Calculated properties

Calculations on the oxidative addition reaction RhCl(PF3)2 + HI → RhHClI(PF3)2 in the gas phase with ωB97X-D3(BJ) yield a separation in the product of the iodine and hydrogen atoms whose bond was cleaved of 3.17 Å, a Mayer's bond order for the ruptured iodine-hydrogen bond in the reaction product of 0.02, an interatomic distance R(Rh-I) of the newly created bond in the product of 2.59 Å, a Mayer bond order between the newly bonded Rh and I atoms in the product of 0.92, an interatomic distance R(Rh-H) of the newly created bond in the product of 1.50 Å and a Mayer bond order between the newly bonded Rh and H atoms in the product of 0.91.
Calculations on the reactant complex of the gas-phase oxidative addition Rh(acac)(cod) + HI → RhH(acac)(cod)I (singlet; acac: acetylacetonate, cod: 1,5-cyclooctadiene) with ωB97X-D3(BJ) yield an interatomic distance R(I-H) for the bond cleaved during the reaction of 1.68 Å, a Mayer bond order of the I–H bond broken in the reaction of 0.81, a Rh–I distance (bond formed in the reaction) of 3.60 Å, a Mayer bond order of the new Rh–I bond made by the reaction of 0.16, a Rh–H distance (bond formed in the reaction) of 1.95 Å and a Mayer bond order of the new Rh–H bond made by the reaction of 0.14.
With ωB97X-D3(BJ), we obtain for the reactant-complex minimum on the gas-phase potential energy surface for the oxidative addition Pt(CH3)2 + HI → PtH(CH3)2I (singlet) an interatomic distance R(I-H) for the bond cleaved during the reaction of 1.62 Å, a Mayer bond order of the I–H bond broken in the reaction of 0.95, a Pt–I distance (bond formed in the reaction) of 2.65 Å, a Mayer bond order of the new Pt–I bond made by the reaction of 0.46, a Pt–H distance (bond formed in the reaction) of 3.39 Å and a Mayer bond order of the new Pt–H bond made by the reaction of 0.00.
With ωB97X-D3(BJ), we obtain for the gas-phase oxidative addition MoCp(CO)(NO) + HI → MoHCpI(CO)(NO) a separation in the product of the iodine and hydrogen atoms whose bond was cleaved of 4.15 Å, a Mayer's bond order for the ruptured iodine-hydrogen bond in the reaction product of 0.00, an interatomic distance R(Mo-I) of the newly created bond in the product of 2.75 Å, a Mayer bond order between the newly bonded Mo and I atoms in the product of 1.00, an interatomic distance R(Mo-H) of the newly created bond in the product of 1.68 Å and a Mayer bond order between the newly bonded Mo and H atoms in the product of 0.77.
With ωB97X-D3(BJ), we obtain for the gas-phase oxidative addition Ir(acac)(cod) + HI → IrH(acac)(cod)I (acac: acetylacetonate, cod: 1,5-cyclooctadiene) a separation in the product of the iodine and hydrogen atoms whose bond was cleaved of 2.86 Å, a Mayer's bond order for the ruptured iodine-hydrogen bond in the reaction product of 0.04, an interatomic distance R(Ir-I) of the newly created bond in the product of 2.64 Å, a Mayer bond order between the newly bonded Ir and I atoms in the product of 0.81, an interatomic distance R(Ir-H) of the newly created bond in the product of 1.56 Å and a Mayer bond order between the newly bonded Ir and H atoms in the product of 0.84.
Calculations on the transition state for the oxidative addition reaction Mo(CO)5 + HI → MoHI(CO)5 in the gas phase (singlet path, step 2 of 2) with ωB97X-D3(BJ) yield an interatomic distance R(I-H) for the bond cleaved during the reaction of 1.82 Å, a Mayer bond order of the I–H bond broken in the reaction of 0.52, a Mo–I distance (bond formed in the reaction) of 2.88 Å, a Mayer bond order of the new Mo–I bond made by the reaction of 0.60, a Mo–H distance (bond formed in the reaction) of 1.84 Å and a Mayer bond order of the new Mo–H bond made by the reaction of 0.39.
With ωB97X-D3(BJ), we obtain for the reactant complex of the gas-phase oxidative addition RhCp + HI → RhHCpI (triplet) an interatomic distance R(I-H) for the bond cleaved during the reaction of 1.62 Å, a Mayer bond order of the I–H bond broken in the reaction of 0.94, a Rh–I distance (bond formed in the reaction) of 2.59 Å, a Mayer bond order of the new Rh–I bond made by the reaction of 0.56, a Rh–H distance (bond formed in the reaction) of 3.47 Å and a Mayer bond order of the new Rh–H bond made by the reaction of 0.02.